Calculated properties

r2SCAN ΔSCF on r2SCAN+rVV10 geometries gives a surface O atom (bonded to Si, and to Hf of the adsorbate; 0.1 Å above the adsorbate-free surface's top heavy atom) beside the adsorbed product of the step O-Hf(MeCp)2(OMe)* + H2O → O-Hf(MeCp)2(OH)* + MeOH (earlier: Hf(MeCp)2Me(OMe) binds at O-H and loses Me as CH4) on hydroxylated α-cristobalite SiO$_2$(101) (single silanols, 4.9 OH/nm²) (surface concentration Γ = 0.61 nm⁻²) (remark: its lab check passed, but had no case like this; the product may have lower forms) an E$_B$(O 1s) (adsorbate-free surface E$_{vac}$ = 0, calibrated to one experimental line) of 536.47 eV, an O 1s binding energy shift relative to the substrate peak of -1.51 eV, an initial-state term of ΔE$_B$(O 1s) relative to the substrate line of -0.76 eV and a relaxation contribution to the O 1s chemical shift with respect to the substrate peak of -0.75 eV.